Computed values

* Li2NaAuO in P4/mmm, no. 123: MACE-MPA-0 (machine-learned potential) Voigt–Reuss–Hill shear modulus 27.38 GPa, Young's modulus (Voigt–Reuss–Hill average) 68.68 GPa, C11 80.73 GPa, C12 51.03 GPa, C13 20.60 GPa, C33 78.35 GPa
* CdHgZn2S4 in R3m, no. 160: SevenNet-0 (machine-learned potential) Voigt–Reuss–Hill shear modulus 19.18 GPa, Young's modulus (Voigt–Reuss–Hill average) 51.86 GPa, C11 87.89 GPa, C12 44.52 GPa, C13 39.35 GPa, C33 103.7 GPa
* InGa3Ge4O14 in R-3m, no. 166: MACE-MPA-0 (machine-learned potential) Voigt–Reuss–Hill shear modulus 49.69 GPa, Young's modulus (Voigt–Reuss–Hill average) 136.3 GPa, highest Γ-point phonon frequency of the simulation cell 828.8 cm^-1, ν (Hill average) 0.372, polycrystalline longitudinal sound velocity 6.266 km s⁻¹, transverse sound velocity v_t of the polycrystalline aggregate 2.829 km s⁻¹
* MgAg2GeS4 in P-42m, no. 111: PET-OMat-S (machine-learned potential) Voigt–Reuss–Hill shear modulus 18.23 GPa, Young's modulus (Voigt–Reuss–Hill average) 49.19 GPa, C11 68.86 GPa, C12 47.04 GPa, C13 45.77 GPa, C33 73.84 GPa